Computed values

When 4H-SiC (P63mc) with a substitutional Pb concentration of 3.0×10²¹/cm³ (6.25% of C lattice sites) (uncharged dopants in a regular array, each on a hexagonal site next to 4 silicon atoms, r2SCAN lattice as before doping, 3m symmetry at the dopant, SOC ignored) is calculated with HSE06 on r²SCAN geometries (remark: not checked against measurements; the structure may be peculiar to so small a cell; another form is close in energy, and other methods may prefer it; the doped cell is a semimetal), the computed mean energy of the second-lowest Pb p level in the gap (above the valence band edge) is 3.34 eV, the computed bottom of the second-lowest Pb p level in the gap (above the valence band edge) is 3.32 eV, the computed top of the second-lowest Pb p level in the gap (above the valence band edge) is 3.38 eV, the filling of the second-lowest Pb p level in the gap is 0.0 % and the share on Pb of the second-lowest Pb p level in the gap is 39 %.